Calculated properties

When CaRh2Al10 [Cmcm] is calculated with r2SCAN meta-GGA, the formation energy from the elements is -0.57 eV per atom.

When Ag2Fe(BO3)2 [P-1] is calculated with r2SCAN+U, the formation energy from the elements is -1.62 eV per atom.